Calculated properties

When Sc$_{2}$B$_{3}$C (P6/mmm, no. 191) is calculated with DFT-r2SCAN, the mean surface energy of the equilibrium shape is 2.45 J/m², the flatness of the equilibrium shape is 1, the elongation of the equilibrium shape is 1.05, the sphericity of the equilibrium shape is 0.93 and the formation energy of a 5 nm particle is -0.639 eV per atom.

We ran DFT-r2SCAN on TlBa2ReO6 (P21/c) and found that its mean surface energy of the equilibrium shape is 0.44 J/m², its share of the equilibrium shape on its main form of face is 48 %, its flatness of the equilibrium shape is 1.08, its elongation of the equilibrium shape is 1.04, its sphericity of the equilibrium shape is 0.88 and its formation energy of a 5 nm particle is -2.212 eV per atom.

We ran DFT-r2SCAN on KHg$_{2}$AlO$_{4}$ (P2/c, no. 13) and found that its mean surface energy of the equilibrium shape is 0.33 J/m², its share of the equilibrium shape on its main form of face is 42 %, its flatness of the equilibrium shape is 1.14, its elongation of the equilibrium shape is 1.67, its sphericity of the equilibrium shape is 0.87 and its formation energy of a 5 nm particle is -1.481 eV per atom.

We ran r2SCAN+U on K2Ba4Ni5TeO18 (P-3m1) and found that its mean surface energy of the equilibrium shape is 0.67 J/m², its share of the equilibrium shape on its main form of face is 73 % and its flatness of the equilibrium shape is 1.

We ran DFT-r2SCAN on Ba3HfO5 (P4/mmm) and found that its mean surface energy of the equilibrium shape is 0.72 J/m², its share of the equilibrium shape on its main form of face is 43 %, its flatness of the equilibrium shape is 1.42, its elongation of the equilibrium shape is 1, its sphericity of the equilibrium shape is 0.84 and its formation energy of a 5 nm particle is -3.148 eV per atom.

We ran DFT-PBEsol on CaN$_{4}$ (I4$_{1}$/amd, no. 141) (face: (0 0 1)) and found that its mean surface energy of the equilibrium shape is 0.29 J/m², its flatness of the equilibrium shape is 1.59, its elongation of the equilibrium shape is 1, its sphericity of the equilibrium shape is 0.86, its formation energy of a 5 nm particle is -0.303 eV per atom and its share of the equilibrium shape on {001} is 24 %.

We ran r2SCAN+rVV10 on Na$_{2}$MgSiS$_{4}$ (I$\bar{4}$2m, no. 121) and found that its mean surface energy of the equilibrium shape is 0.46 J/m², its share of the equilibrium shape on its main form of face is 44 %, its flatness of the equilibrium shape is 1, its elongation of the equilibrium shape is 2.25, its sphericity of the equilibrium shape is 0.86 and its formation energy of a 5 nm particle is -1.213 eV per atom.

When ZrNb3N5 (Cm) is calculated with DFT-r2SCAN, the mean surface energy of the equilibrium shape is 1.42 J/m², the share of the equilibrium shape on its main form of face is 34 %, the flatness of the equilibrium shape is 1.03, the elongation of the equilibrium shape is 1.04, the sphericity of the equilibrium shape is 0.84 and the formation energy of a 5 nm particle is -1.213 eV per atom.

We ran DFT-r2SCAN on RbKCuVSe$_{4}$ (F222, no. 22) and found that its mean surface energy of the equilibrium shape is 0.20 J/m², its share of the equilibrium shape on its main form of face is 43 %, its flatness of the equilibrium shape is 1.3, its elongation of the equilibrium shape is 3, its sphericity of the equilibrium shape is 0.77 and its formation energy of a 5 nm particle is -1.015 eV per atom.

When MgHf$_{3}$N$_{4}$ (Pm$\bar{3}$m, no. 221) is calculated with DFT-r2SCAN, the mean surface energy of the equilibrium shape is 1.61 J/m², the share of the equilibrium shape on its main form of face is 100 %, the flatness of the equilibrium shape is 1, the elongation of the equilibrium shape is 1, the sphericity of the equilibrium shape is 0.81 and the formation energy of a 5 nm particle is -1.657 eV per atom.

We ran DFT-r2SCAN on dolomite-type SrSn(BO$_{3}$)$_{2}$ and found that its mean surface energy of the equilibrium shape is 0.88 J/m², its share of the equilibrium shape on its main form of face is 44 %, its flatness of the equilibrium shape is 1.06, its elongation of the equilibrium shape is 1, its sphericity of the equilibrium shape is 0.91 and its formation energy of a 5 nm particle is -2.538 eV per atom.

We ran r2SCAN+rVV10 on CsAg$_{4}$Sb$_{2}$ (R$\bar{3}$m, no. 166) and found that its mean surface energy of the equilibrium shape is 0.58 J/m², its share of the equilibrium shape on its main form of face is 30 %, its flatness of the equilibrium shape is 1.36, its elongation of the equilibrium shape is 1, its sphericity of the equilibrium shape is 0.93 and its formation energy of a 5 nm particle is -0.048 eV per atom.